{"compound": "Bi3LaS6", "space_group": "Pmn21, #31", "method": "r2SCAN+rVV10", "remark": "without LO-TO splitting", "ω_max(Γ) [1/cm]": 308}
{"compound": "PdSeS", "space_group": "P212121, #19", "method": "r2SCAN+rVV10", "remark": "without LO-TO splitting", "ω_max(Γ) [1/cm]": 382}
{"compound": "MgFrF3", "space_group": "Pm-3m, #221", "method": "HSE06", "remark": "without LO-TO splitting", "ω_max(Γ) [1/cm]": 285}
{"compound": "CuCa2LiP2", "space_group": "Pnma, #62", "method": "r²SCAN", "remark": "without LO-TO splitting", "ω_max(Γ) [1/cm]": 496}